DFT results

wurtzite GaN with Ca on 25% of the cation sites and Nb on 12.5% of the cation sites (stress-free, one quasi-random Ga30Ca12Nb6N48 cell, single domain) was studied in r²SCAN (remark: the same calculation in r2SCAN+rVV10 missed its lab check), where its piezoelectric constant d31 equals -3.2 pm/V and its piezoelectric constant d15 equals -8.1 pm/V. lithium- and tantalum-codoped wurtzite GaN, with 16.7% and 16.7% of cation sites occupied, respectively (stress-free, one quasi-random Ga32Li8Ta8N48 cell, single domain) was studied in HSE (remark: the same calculation in r2SCAN+rVV10 missed its lab check), where its piezoelectric constant d31 equals -2.5 pm/V and its piezoelectric constant d15 equals -2.4 pm/V. scandium-doped Hf$_{0.75}$Zr$_{0.25}$O$_2$ in the polar Pca2_1 phase, Sc on 12.5% of cation sites with compensating V_O on 3.12% of O sites (stress-free, one quasi-random Hf21Zr7Sc4O62 cell, single domain, axis 1 the long one and 3 along the polarization as counted from fluorite) was studied in GGA-PBEsol (remark: not checked against measurements), where its piezoelectric constant d31 equals 2.9 pm/V, its piezoelectric constant d32 equals -4.1 pm/V, its piezoelectric constant d15 equals 1.4 pm/V and its piezoelectric constant d24 equals 11.9 pm/V.